| Crystal | Case | Functional | Remark | ΔETS relative to the clean surface (gas-phase reference for both) [eV] |
|---|---|---|---|---|
| reaction HCOOH* → COOH* + H* on Rh(111) precovered with 1.3 hfac per nm² | 1.57 nm² cell, hfac: hexafluoroacetylacetonate | RPBE//rev-vdW-DF2 | the clean surface's value is doubtful; the clean surface's cell may differ in width | -0.01 |
| elementary step CH3OH* → CH2OH* + H* on the Ru(0001) surface precovered by 3.1 Me-amd nm⁻² | 1.59 nm² cell, Me-amd: N,N'-dimethylacetamidinate | r2SCAN+rVV10//rev-vdW-DF2 | the same calculation in rev-vdW-DF2 missed its lab check on clean surfaces' barriers; it binds differently on the clean surface; the clean surface's cell may differ in width | 0.52 |